DFT results

We ran r²SCAN+rVV10 on an individual Ag adatom on Cu(110) at +3% (tensile) in-plane biaxial strain and found that its nearest Cu neighbor distance in the transition-state geometry of the most favorable hop is 2.47 Å, its elevation above the unadsorbed surface's outermost atom at the activated state of the easiest hop is 1.36 Å, its Bader charge at the saddle point of the lowest-barrier hop is -0.03 e and its abs(ms) of the adatom from Hirshfeld partitioning, saddle point of the lowest-barrier hop is 0.00 Bohr magnetons.